First-principles data

Formula  Symmetry  System  Method  Formation enthalpy [eV/atom]  experimental value
B4TeSe5  P1  -  r²SCAN+rVV10  -0.03  -
TlNbSe3  P63mc  -  r²SCAN+rVV10  -0.69  -
Ag3Au5S4  R-3m, no. 166  -  PBEsol  0.01  -
Cs2PbSnI6  P312  -  HSE06  -1.03  -
KI  P63/mmc  -  PBE  -1.46  KI (Fm-3m): formation enthalpy -327 kJ/mol
TiPt2  I4/mmm, no. 139  -  r2SCAN  -0.90  -
LaCu2  P6/mmm, no. 191  -  r2SCAN  -0.20  -
Fe2VGa  Fm-3m  no spin  r2SCAN  -0.13  -